ωB97X-D3(BJ) predicts that gaseous SnF4(PMe3) (name: tetrafluoro(trimethylphosphine)tin) has a net atomic charge of tin in the Hirshfeld scheme of 0.70 e, a least positive Hirshfeld partial charge among the fluorine atoms of -0.31 e, a maximum F partial atomic charge (Hirshfeld) of -0.29 e and a Hirshfeld charge on the trimethylphosphine ligand of 0.51 e.
scalar-relativistic CCSD(T) predicts that the isolated neutral Rb–Ag diatomic system (lowest state found, E(AB) − E(A) − E(B)) (remark: not checked against measurements) has an interatomic potential at 1.6 Å of 15.60 eV, an interatomic potential at 1.8 Å of 6.670 eV, an interatomic potential at 2 Å of 2.535 eV, an interatomic potential at 2.2 Å of 0.491 eV, an interatomic potential at 2.4 Å of -0.588 eV and an interatomic potential at 2.6 Å of -1.167 eV.
scalar-relativistic r2SCAN gives an isolated pair of neutral Co and Hf atoms (lowest electronic state found, spin-unrestricted) a ⟨S²⟩ at 0.3 Å of 8.76, a ⟨S²⟩ at 0.35 Å of 8.76, a ⟨S²⟩ at 0.4 Å of 8.77, a ⟨S²⟩ at 0.45 Å of 3.81, a ⟨S²⟩ at 0.5 Å of 3.76 and a ⟨S²⟩ at 0.6 Å of 3.75.
a collision-limit estimate on r2SCAN-D4//PBE0-D3(BJ) gives the gas-phase reaction ZrCl3I → ZrCl3 + I (remark: not checked against measurements) a log10 of an upper bound on the high-pressure rate constant in s⁻¹ at 200 °C of -19.8, a log10 of an upper bound on the high-pressure rate constant in s⁻¹ at 300 °C of -13.5 and a log10 of an upper bound on the high-pressure rate constant in s⁻¹ at 400 °C of -9.0.
r2SCAN+rVV10 gives the reaction Si-CH3 + HF → Si-F + CH4 of one molecule with one Si-CH3 bond in hydrogenated a-SiCN containing 39 atom % H (Si$_{36}$N$_{22}$C$_{28}$H$_{54}$ supercell) (at one 1.87 Å bond picked as typical, with the attacked Si bonded to 1 H and 3 C, and the leaving C to 3 H and 1 Si at angles of 105°, 113° and 114° to the bond, with the molecule beside it, before it reacts) (remark: the glass is a bond-switching model) a d(Si–C) between the attacked and leaving atoms of 1.87 Å, a r(Si_attacked–F_molecule) of 5.45 Å, an internuclear distance r from the transferred H to the F of the attacking molecule of 0.99 Å and a distance of the transferred hydrogen atom from the leaving carbon atom of 5.18 Å.
r2SCAN-D4//PBE0-D3(BJ) predicts that the gas-phase reaction CH3CH(CH3)NCHCHNH → CH3CHCH3 + NHCHCHN (remark: not checked against measurements) has a reaction enthalpy at 298 K of 287.9 kJ mol⁻¹.
transition-state theory on r2SCAN+rVV10 predicts that the reaction [C6H6N]* + MoO2Cl2 → Cl* + [C6H6N]MoO2Cl at a full inhibitor layer of aniline (bound by aniline → C6H6N* + ½ H2; 4.5 per nm²) on TiN (100), bare (in-plane cell area 1.78 nm², pressure of the gas 10 Pa) (remark: not checked against measurements; from a constrained structure, not a true saddle; its electronic state is in doubt; the top may be a constrained point on the way into the layer; with estimated vibrations) has a log₁₀ of the Arrhenius prefactor for the surface reaction starting from the adsorbed state, in s⁻¹, at 400 °C of 12.2 and a log k (base 10, k in s⁻¹) for the surface reaction from the adsorbed state at 400 °C of 1.4.
ωB97M-V//ωB97X-D3(BJ) gives the gas-phase dissociation BCl(OiPr)⁺ → B(OiPr)⁺ + Cl (remark: not checked against measurements) a ΔE of dissociation at 0 K of 5.55 eV.
r2SCAN+rVV10//rev-vdW-DF2 predicts that dmbd adsorbed on Ru/Si-terminated CsCl-type RuSi(110) (dmbd: 2,3-dimethylbutadiene) (remark: the same calculation in rev-vdW-DF2 missed its lab check) has an adsorption energy E$_{ads}$ (negative = bound) of -1.63 eV and an E$_{form}$ using CH$_{4}$ gas and H$_{2}$ gas as references of 4.88 eV.
CCSD(T)//ωB97X-D3(BJ) predicts that gaseous AlHMeCl (name: chlorohydrido(methyl)aluminium) has a vertical IE of 10.76 eV and an adiabatic ionisation energy of 9.89 eV.
r2SCAN meta-GGA gives the I1 stacking fault on (0001) in ZnO [P6$_{3}$mc, #186] (free-hole density of 10×10²⁰ /cm³) (remark: not checked against measurements) a planar fault energy of 33.8 mJ/m².
rev-vdW-DF2//r2SCAN+rVV10 gives the reaction MoCp2H2 → C10H11Mo* + H* (by C-H scission; MoCp2H2 = bis(cyclopentadienyl)dihydridomolybdenum) on bare Mo(110) surface (cell footprint 1.12 nm²) (remark: r2SCAN+rVV10 missed its lab check on barriers; the adsorbed molecule has a nearly broken bond) an activation barrier from the adsorbed state of 0.46 eV.
ωB97M-V//ωB97X-D3(BJ) gives gaseous C8H10 (SMILES CC(C)C1=CC=C[C]1) (remark: not checked against measurements) an AEA of 1.69 eV.
scalar-relativistic r2SCAN predicts that the isolated neutral Cl–Ga diatomic system (most stable electronic state found, plus sign indicates excess positive charge on the Ga side) has an electric dipole moment μ(r = 1.1 Å) of -2.24 D, an electric dipole moment μ(r = 1.2 Å) of -2.47 D, an electric dipole moment μ(r = 1.3 Å) of -2.49 D, an electric dipole moment μ(r = 1.4 Å) of -2.34 D, an electric dipole moment μ(r = 1.5 Å) of -2.03 D and an electric dipole moment μ(r = 1.6 Å) of -1.60 D.
HSE06 on r2SCAN geometries gives a Ga atom (bonded to 4 O; 3.92 Å from the defect) at an O vacancy (charge +2; the missing O was bonded to 3 In; nearest metals In at 2.3 Å, In at 2.5 Å, In at 3.0 Å, In at 3.2 Å and In at 3.5 Å) in amorphous In-Ga-Zn oxide (In:Ga:Zn = 10:1:1) (remark: such values missed their lab check; a learned potential made the glass; the sign means little, as η is near 1) a C_Q(⁷¹Ga) of -11.9 MHz.
transition-state theory on r2SCAN+rVV10 predicts that tetrakis(dimethylamido)hafnium adsorbed on a full inhibitor layer of acetylacetone (enol) (bound by Hacac + OH* → C5H7O2* + H2O; 3.1 per nm²) on a-Ta$_{2}$O$_{5}$ with a surface OH coverage of 4.7 per nm² (in-plane cell area 1.27 nm², pressure of the gas 10 Pa) (remark: not checked against measurements; one patch of a glass that a learned potential made; the slab has a lower form; with estimated vibrations) has a lg θ$_{eq}$ for molecular adsorption at 250 °C, with no reactions considered of -7.9.